Q: What does PBE+D3(BJ) give for Ge2SiN4 [Cc] (at 8 gigapascals) (remark: doubtful)?
A: The orientationally averaged effective hole mass (harmonic average) is 1.299 m₀.

Task: estimate the PBEsol result for NaSi [C2/c].
Answer: orientationally averaged effective hole mass (harmonic average) 0.599 m₀

Q: What does PBE give for ZrHfO4 [Pmmn] (remark: doubtful)?
A: The orientationally averaged effective hole mass (harmonic average) is 1.230 m₀.

Task: estimate the AM05 result for Sn2LaNbO6 [C2/m] (remark: doubtful).
Answer: orientationally averaged effective hole mass (harmonic average) 0.891 m₀

Q: What does optB88-vdW give for ordered Sn0.5Ge0.5O2 [I4_1/a] (remark: doubtful)?
A: The orientationally averaged effective hole mass (harmonic average) is 0.573 m₀.

Q: What does PBEsol give for Zn3SeTe2 [P3m1]?
A: The orientationally averaged effective hole mass (harmonic average) is 0.223 m₀.

Q: What does LDA give for Cd3F2Br2Cl2 [Fmmm] (uniaxial strain ε = +1% along [001]) (remark: doubtful)?
A: The orientationally averaged effective hole mass (harmonic average) is 0.697 m₀.

Q: What does PBE give for defect chalcopyrite ZnGa2Se4 [I-4]?
A: The orientationally averaged effective hole mass (harmonic average) is 0.317 m₀.

Task: estimate the PBE+D3(BJ) result for WSeTe [P-6m2] ((0001)-plane biaxial strain: +0.75%) (remark: doubtful).
Answer: orientationally averaged effective hole mass (harmonic average) 0.580 m₀

Task: estimate the r²SCAN result for ordered InSe0.5S0.5 [Pmn2_1] ((001)-plane biaxial strain: +1.6%).
Answer: orientationally averaged effective hole mass (harmonic average) 0.655 m₀, strain energy 1.991 meV/atom and avg. in-plane stress (+ = tension) 0.783 GPa

Task: estimate the LDA result for Al2Ga2SiO8 [C2/m] (+1.6% uniaxial strain along [100], other dimensions held).
Answer: orientationally averaged effective hole mass (harmonic average) 3.193 m₀

Q: What does r²SCAN give for ordered Ga0.5Al0.5BN2 [P3m1]?
A: The orientationally averaged effective hole mass (harmonic average) is 0.789 m₀.

Q: What does LDA give for ordered Al0.5In0.5N [Cm] ((001)-plane biaxial strain: -0.75%)?
A: The orientationally averaged effective hole mass (harmonic average) is 0.410 m₀.

Q: What does PBEsol give for Y6MoO12 [R-3]?
A: The orientationally averaged effective hole mass (harmonic average) is 2.293 m₀.

Q: What does r²SCAN give for a two-dimensional structure of TlI (strained +1% along both in-plane axes)?
A: The orientationally averaged effective hole mass (harmonic average) is 0.382 m₀.

Q: What does AM05 give for Ti2SnBa3O9 [P4/mmm] (at 8 gigapascals) (remark: doubtful)?
A: The orientationally averaged effective hole mass (harmonic average) is 1.121 m₀.

Q: What does rev-vdW-DF2 give for ordered W0.75Mo0.25Te2 [P-6m2] (remark: doubtful)?
A: The orientationally averaged effective hole mass (harmonic average) is 0.511 m₀.

Task: estimate the PBE result for WMgSr2O6 [I4/m] (at 5 gigapascals) (remark: doubtful).
Answer: orientationally averaged effective hole mass (harmonic average) 1.908 m₀

Q: What does PBE+D3 give for SnHgS3 [R-3]?
A: The orientationally averaged effective hole mass (harmonic average) is 0.419 m₀.

Task: estimate the r²SCAN result for Mo3WS8 [Imm2] (+1.5% uniaxial strain along [100], other dimensions held).
Answer: orientationally averaged effective hole mass (harmonic average) 0.646 m₀

Task: estimate the LDA result for cubic CsO4Cl [F-43m] (+1% uniaxial strain along [110]) (remark: doubtful).
Answer: orientationally averaged effective hole mass (harmonic average) 2.661 m₀

Q: What does PBE give for Cs4BaBr6 [R-3c] (+3.6% uniaxial strain along [11-20], other dimensions held) (remark: doubtful)?
A: The orientationally averaged effective hole mass (harmonic average) is 2.277 m₀.

Q: What does LDA give for B2Te5 [I4/m]?
A: The orientationally averaged effective hole mass (harmonic average) is 0.294 m₀.

Task: estimate the PBE result for CaAl2ZrO6 [R32].
Answer: orientationally averaged effective hole mass (harmonic average) 1.002 m₀

Q: What does PBEsol give for MoW2O9 [Cmmm] (+0.75% shear deformation between [001] and [010]) (remark: doubtful: the gap is so narrow that the bands may be inverted)?
A: The orientationally averaged effective hole mass (harmonic average) is 1.835 m₀.

Q: What does r²SCAN give for TiSnPb2O6 [P4mm]?
A: The orientationally averaged effective hole mass (harmonic average) is 0.657 m₀.

Task: estimate the PBE result for ordered Sn0.25Ge0.25Si0.5O2 [P2/m].
Answer: orientationally averaged effective hole mass (harmonic average) 1.373 m₀, GH 137.8 GPa, Hill Young's modulus EH 344.4 GPa, Poisson's ratio from the Hill-averaged bulk and shear moduli 0.250 and polycrystalline longitudinal sound velocity 8.705 km/s

Q: What does PBEsol+D3 give for CdCaCl4 [C2/m] (remark: doubtful)?
A: The orientationally averaged effective hole mass (harmonic average) is 2.019 m₀.

Task: estimate the r²SCAN result for Al3Y2B3N8 [Pm].
Answer: orientationally averaged effective hole mass (harmonic average) 1.525 m₀

Task: estimate the PBE result for ordered Mg0.5Zn0.5Se [P3m1].
Answer: orientationally averaged effective hole mass (harmonic average) 0.383 m₀

Task: estimate the PBE result for zinc blende GaAs [F-43m] ((001)-plane biaxial strain: -1%) (remark: doubtful: the gap is so narrow that the bands may be inverted).
Answer: orientationally averaged effective hole mass (harmonic average) 0.038 m₀
Experimentally, unstrained GaAs (zincblende, F-43m) has a hole mass of 0.47 m_e (300 K).

Q: What does WC give for ordered Mg0.5Zn0.5O [P-4m2] ((110)-plane biaxial strain: -1.6%)?
A: The orientationally averaged effective hole mass (harmonic average) is 0.730 m₀.